{"formula": "Mg2SnGeP4", "sg": "I-4, No. 82", "case": "(110) surface plane", "xc": "band alignment (HSE06, as a correction to r2SCAN+rVV10)", "HSE06 carrier barrier min(ΔE_c, ΔE_v) from Si [eV]": 0.35, "energy barrier for hole transfer from silicon at the most stable face with the HSE06 hybrid functional [eV]": 0.35, "ΔE_c relative to Si (HSE06, lowest-energy surface) [eV]": 0.76}
{"formula": "C2N2 (oxalonitrile)", "sg": "Pbca, No. 61", "case": "(001) surface plane", "xc": "band alignment (HSE06, as a correction to r2SCAN+rVV10)", "remark": "about 0.5 eV less on a face of like energy", "HSE06 carrier barrier min(ΔE_c, ΔE_v) from Si [eV]": 0.73, "ΔE_c relative to Si (HSE06, lowest-energy surface) [eV]": 0.73}